Calculated properties

## Mg3Cd2Zn3O8 (Pm), neutral Mg vacancy (site 3 of 3), 32-atom cell
r²SCAN results
cell spin magnetic moment: 2 μB
maximum site-projected spin moment: 0.531 μB

## ilmenite-type LiNbO3, phosphorus atom occupying an oxygen lattice site (PO), sublattice concentration 1/24
vdW-DF-cx results
cell spin magnetic moment: 1 μB
maximum site-projected spin moment: 0.603 μB

## In2Al3P3As2 (Cm), Sn substituting for P (next to 4 Al), 11.1% Sn
GGA-PBEsol results
remark: doubtful
cell spin magnetic moment: 0.277 μB
maximum site-projected spin moment: 0.044 μB

## SrUO4 (R-3m), N substituting for O (10-fold site), 1 in 16
PBEsol+U results
cell spin magnetic moment: 1 μB
maximum site-projected spin moment: 0.490 μB